We ran r2SCAN meta-GGA on bcc Mo Σ5 (001) twist grain boundary containing Ni (Γ = 1/0.99 atoms/nm²) (remark: this method missed its lab check) and found that its segregation energy from a substitutional site in bulk Mo (negative if bound) (most stable site) is -1.27 eV.